Simulation summary

formula & space group & system & method & remark & result & experiment \\
\hline
Eu1 Li1 Pd1 Si2 & P4/nmm & - & PBE+U & - & net magnetic moment 0.00 μB/atom & - \\
Ge1 Si4 & R3m & - & GFN1-xTB (tight binding) & doubtful: the gap is so narrow that the bands may be inverted & hole mass (harmonic mean over directions) 0.293 m_e & - \\
Al3 Cu1 Ir1 & P3m1 & -3.6% biaxial strain in the (10-10) plane & GGA-PBE & - & lattice constant c 4.895 Å; density 7.470 g/cm³; mean distance to the nearest neighbour 2.427 Å; shortest distance from Cu to its first shell of neighbours 2.404 Å; longest distance from Cu to its first shell of neighbours 2.900 Å; strain normal to the (10-10) plane 2.864 % & - \\
Ag2 Al1 Ga1 O4 & P$\bar{3}$m1 & - & RPBE & - & calculated band gap 1.17 eV & - \\
Mo1 S1 Se1 & - & 2D form, +1% biaxial strain in its plane & Stillinger-Weber (force field) & without LO-TO splitting & highest zone-center phonon frequency 480 cm-1 & - \\
4H-SiC & - & +1% uniaxial strain along [0001] & GGA-PBE & - & calculated smallest direct gap 3.302 eV & unstrained SiC (3C, F-43m): smallest direct gap = 6.0 eV (298 K) \\
Sr1 Tl1 & Pm$\bar{3}$m & +2.4% biaxial strain in the (001) plane & GGA-PBEsol & - & density of states within about 0.2 eV of the Fermi level 0.580 states/eV per atom; mean Fermi velocity 7.641 10⁵ m/s; mean in-plane stress, positive in tension 1.263 GPa & - \\
Co1 Cu1 In2 & P$\bar{6}$m2 & at 9 GPa & GGA-PBEsol & - & lattice constant a 2.942 Å; lattice constant c 8.068 Å; density 9.667 g/cm³; mean distance to the nearest neighbour 2.611 Å; shortest distance from Cu to its first shell of neighbours 2.689 Å; longest distance from Cu to its first shell of neighbours 2.942 Å & - \\